First-principles data

The neutral V(Ag) defect in orthorhombic K₄Ag₂SbBi (No. 38) (vs. pure elements, 32 atoms/cell) was studied in DFT (LDA) (remark: doubtful: it includes the strain energy of another functional's geometry), where its formation enthalpy equals 0.77 eV.

Within DFT-HSE06, the neutral V(F) defect (site 2 of 6) in a sheet of MnAs₂F₁₂ (vs. pure elements, 45 atoms/cell) (remark: doubtful: it includes the strain energy of another functional's geometry) is found to have a formation enthalpy of 4.86 eV.

The neutral V(Sn) defect (next to 4 Mg and 8 Sn) in rhombohedral Sn₂Mg (No. 155) (Sn-rich case, periodic cell with 24 atoms) was studied in DFT-PBEsol, where its formation enthalpy equals 0.53 eV.

The neutral V(Ge) defect in tetragonal WTaGe₂Si₂ (No. 123) (vs. pure elements, 24 atoms/cell) was studied in r2SCAN+SOC (remark: doubtful: it includes the strain energy of another functional's geometry), where its formation enthalpy equals 2.40 eV.